Simulation summary

formula; symmetry; method; remark; result; expt.
strontium oxide SrO; Pm-3m; PBEsol+D3; -; theoretical band gap 2.58 eV; SrO (Fm-3m): band gap 5.7 eV
barium tin oxide Ba6SnO8; Fm-3m; GGA-PBEsol; without LO-TO splitting; top optical phonon 458 cm⁻¹; -